{"formula": "bare a-InGaZnO₄", "case": "surface O atom (bonded to Ga, and to Mo of the adsorbate; 0.2 Å below the adsorbate-free surface's top heavy atom) beside intact adsorbed MoF6, coverage 0.86 per nm²", "xc": "r2SCAN+rVV10", "remark": "one small patch, and a learned potential made the glass; partly dissociated, with a bond stretched by over 18%; a bond of the surface opens", "length of the O–Ga bond [angstrom]": 1.88, "O(surface)-Mo(adsorbate) bond distance [angstrom]": 1.77}